Within HSE06@PBE, a sheet of As2Se3 (on the lattice of As2S3) is found to have a computed minimum vertical band gap of 2.165 eV.
Within PBE+U, AgFe5O8 in Pmna is found to have a cell length a of 6.092 Å, a b-axis length of 6.125 Å and a c lattice constant of 8.597 Å.
Within DFT (r2SCAN), Sc3GaN4 in C2/m is found to have a Debye temperature (elastic) of 780.7 K.
Within DFT-PBEsol, WNb in #65 (under uniaxial strain of -1.5% in the [010] direction) is found to have a longest W–neighbour distance in the first coordination sphere of 2.798 Å and a strain averaged over the two transverse directions of 0.575 %.